Computed values

Calculations on Ba3Ag4Cd4 [Immm] with r2SCAN yield an E_f of -0.29 eV per atom.